When a (2 1 0)-oriented surface of KTl2MoF6 (potassium thallium molybdenum fluoride) [Fm-3m] is calculated with r2SCAN+U (remark: perhaps lowered by a distortion), the surface energy is 0.24 J/m². We ran HSE06 on SmSc(BO3)2 [R-3] and found that its volume is 11.3 Å³ per atom.